Relaxed structures from a DFT study of InAlP2 (P-4m2) with Zn on 12.5% of the In sites (1.4×10²¹ cm⁻³); ordered alloy, periodic array of neutral dopants, at the undoped r2SCAN lattice

They can include metastable forms, forms that only their symmetry keeps from distorting, and reference structures, such as a clean host or a free molecule. Many lattices were held, and may come from another functional.

A doped cell (Al8In7ZnP16), relaxed in r2SCAN on the undoped crystal's lattice:
{"group": "I-42m", "cell": {"a": 11.36, "c": 11.388}, "sites": [["Al", "16j", 0.0011, 0.2474, 0.2478], ["In", "2b", 0, 0, 0.5], ["In", "4c", 0, 0.5, 0], ["In", "8i", 0.2465, 0.2465, 0.0015], ["P", "8i", 0.1176, 0.1176, 0.1301], ["P", "8i", 0.1259, 0.1259, 0.6358], ["P", "16j", 0.1253, 0.3744, 0.3632], ["Zn", "2a", 0, 0, 0]]}
